{"compound": "bare Ru(0001)", "system": "reaction [C6H15O3Si]* + Ru(tmm)(CO)3 → [C6H15O3Si]Ru(tmm)(CO)2* + CO (Ru(tmm)(CO)3 = tricarbonyl(trimethylenemethane)ruthenium) at a full inhibitor layer of trimethoxy(propyl)silane (bound by Si(nPr)(OMe)3 → SiC6H15O3* + ½ H2; 1.9 per nm²), 1.57 nm² cell, gas at 10 Pa", "method": "transition-state theory on r2SCAN+rVV10", "remark": "not checked against measurements; an unconfirmed saddle; the separated products may be too high; with estimated vibrations", "log10 of the net rate per site in s⁻¹ at 150 °C, for this reaction in the absence of competing ones": -17.9, "log10 of the net rate per site in s⁻¹ at 250 °C, for this reaction in the absence of competing ones": -14.7, "log10 of the net rate per site in s⁻¹ at 350 °C, for this reaction in the absence of competing ones": -12.5}